DFT results

NbTaTiC<sub>3</sub> (Imm2), Nb<sub>Ti</sub><sup>0</sup> center, supercell of 30 atoms
functional: PBE
density of states within about 0.4 eV of the Fermi energy: 0.312 states/eV per atom

Hg2Zn3S4Se (Imm2), (010) surface, 4.0 Å film
functional: HSE06
calculated electronic band gap: 2.4 eV

zincblende HgS, I<sub>S</sub> center, substitution level 1/16
functional: PBEsol
lattice constant a: 5.945 Å
doped-site bond distance d<sub>avg</sub>, averaged over the 4 nearest neighbours: 3.021 Å
volumetric strain based on volume per atom: 3.182 %

ZnCd<sub>2</sub>MgS<sub>4</sub> (P3m1)
functional: PET-OMAD-S (machine-learned potential)
minimum optical phonon frequency ω<sub>min</sub> at the Γ point (imaginary modes negative): 34.63 1/cm

Ni<sub>2</sub>PtFe (Pmmm), (110) slab, 8.3 Å thick film
functional: LDA
density of states within about 0.2 eV of the Fermi energy: 1.214 states/eV per atom
spin polarisation in the vicinity of the Fermi level: -47.39 %
largest single-site spin moment (m<sub>max</sub>): 2.817 μ_B

B4N3P (R-3m), sheet, 3 layers
functional: PBE+D3
remark: doubtful
E<sub>vac</sub> − E<sub>CBM</sub>: 3.1 eV

SnAuNi<sub>2</sub> (Cmcm), (001) slab, 6.5 Å thick film
functional: PBEsol
work function φ: 4.8 eV

Sn<sub>4</sub>SSe<sub>5</sub>Te<sub>2</sub> (P3m1), Bi<sub>Te</sub> center (site 1 of 2), 25% Bi doping
functional: vdW-DF-cx
density of states within about 0.4 eV of the Fermi energy: 0.336 states/eV per atom

YS (Immm)
functional: PBE
density of states within about 0.4 eV of the Fermi energy: 0.447 states/eV per atom
unscreened plasma energy averaged over polarisation directions: 6.725 eV
ρ<sub>0λ</sub> averaged over transport directions: 10.14 10⁻¹⁶ Ω m²

WTe<sub>2</sub>, W<sub>Te</sub><sup>0</sup> center in a sheet, supercell of 36 atoms
functional: HSE06
remark: doubtful: the step to a band edge, which was taken from another method's bands, may not hold here
calculated highest occupied to lowest unoccupied eigenvalue gap: 0.337 eV

B2 GaCo (Pm-3m), (110) slab, 10.2 Å thick film
functional: PBE
specific surface energy: 1.4 J m-2

Ga<sub>3</sub>InAsPSb<sub>2</sub> (Cm), (010) slab, 10.5 Å thick film
functional: PBEsol
ionization potential (IP): 4.8 eV

PtTiSi<sub>2</sub> (P2<sub>1</sub>/m), (010) slab, 7.4 Å thick film
functional: PBE
work function φ: 4.4 eV

Sr2NiWO6 (I4/m), (100) surface, 8.4 Å film
functional: PBE
remark: not the ground state
net magnetization: 0.2 μB/atom

Ta<sub>3</sub>B<sub>2</sub>, (100) slab, around 9 angstroms thick, outermost tantalum swapped out for molybdenum
functional: PBE
average nearest-neighbor distance: 2.160 Å
thickness between the outermost atoms: 7.851 Å
substituent–host nearest-neighbor distance in the film: 2.254 Å

AlAgRbKF<sub>6</sub> (F-43m), Va<sub>K</sub><sup>0</sup> center, supercell of 40 atoms
functional: r2SCAN
cell spin magnetic moment: 1 μ_B
largest single-site spin moment (m<sub>max</sub>): 0.184 μ_B